Relaxed structures from a DFT study of these cases:
- solid Cr(C6H5Cl)(CO)3 (C6H5Cl has SMILES Clc1ccccc1); molecular crystal
- gaseous Cr(C6H5Cl)(CO)3 (C6H5Cl has SMILES Clc1ccccc1)

They can include metastable forms, forms that only their symmetry keeps from distorting, and reference structures, such as a clean host or a free molecule. Many lattices were held, and may come from another functional.

The crystal (Cr(C6H5Cl)(CO)3), relaxed in rev-vdW-DF2 with the lattice free:
{"group": "P2_12_12_1", "cell": {"a": 7.109, "b": 10.679, "c": 12.023}, "sites": [["C", "4a", 0.0159, 0.6006, 0.4255], ["C", "4a", 0.0228, 0.2012, 0.0012], ["C", "4a", 0.0229, 0.6892, 0.6127], ["C", "4a", 0.1059, 0.4904, 0.464], ["C", "4a", 0.1152, 0.5806, 0.6531], ["C", "4a", 0.1547, 0.4823, 0.578], ["C", "4a", 0.1592, 0.996, 0.5336], ["C", "4a", 0.1768, 0.9162, 0.3342], ["C", "4a", 0.199, 0.871, 0.8794], ["Cl", "4a", 0.2323, 0.6508, 0.1268], ["Cr", "4a", 0.151, 0.0267, 0.9338], ["H", "4a", 0.0129, 0.2639, 0.829], ["H", "4a", 0.0259, 0.1069, 0.1617], ["H", "4a", 0.0957, 0.2842, 0.0314], ["H", "4a", 0.1328, 0.4119, 0.4083], ["H", "4a", 0.1487, 0.5714, 0.7409], ["O", "4a", 0.0366, 0.0086, 0.5981], ["O", "4a", 0.0646, 0.8805, 0.2697], ["O", "4a", 0.2316, 0.772, 0.8416]]}

A free molecule (9 C, 1 Cl, 1 Cr, 5 H and 3 O atoms), relaxed in rev-vdW-DF2:
19
pbc="F F F"
H -2.401 -1.339 -0.036
H -2.394 1.093 -0.652
H -0.296 -2.68 -0.287
H -0.333 2.149 -1.631
H 1.769 -1.631 -1.264
O -1.367 1.876 2.497
O 0.653 -1.756 2.849
O 2.647 1.604 1.362
Cl 2.237 1.03 -2.211
C -0.773 1.2 1.751
C 0.459 -1.015 1.966
C 1.675 1.034 1.055
C -1.514 -0.888 -0.478
C -1.504 0.485 -0.821
C -0.323 -1.64 -0.615
C -0.347 1.092 -1.37
C 0.849 -1.059 -1.162
C 0.82 0.308 -1.528
Cr 0.145 0.136 0.573

A free molecule (9 C, 1 Cl, 1 Cr, 5 H and 3 O atoms), relaxed in rev-vdW-DF2:
19
pbc="F F F"
H -0.98 -1.549 -2.046
H -0.738 -2.606 0.221
H -1.229 0.936 -2.231
H -0.823 -1.188 2.291
H -1.334 2.358 -0.155
O 2.588 -2.117 -0.697
O 2.103 1.874 -1.908
O 2.419 0.947 2.16
Cl -1.207 1.631 2.612
C 1.821 -1.271 -0.446
C 1.526 1.159 -1.184
C 1.715 0.594 1.297
C -1.05 -0.936 -1.148
C -0.91 -1.532 0.136
C -1.187 0.462 -1.25
C -0.952 -0.744 1.305
C -1.241 1.275 -0.083
C -1.124 0.663 1.181
Cr 0.602 0.043 -0.056
